Calculated properties

1. Fe6AsP2 (space group P-6): revPBE (remark: doubtful: it includes the strain energy of another functional's geometry) excess enthalpy over a mechanical mixture of P-62m Fe2P and P-62m Fe2As -11.64 meV per atom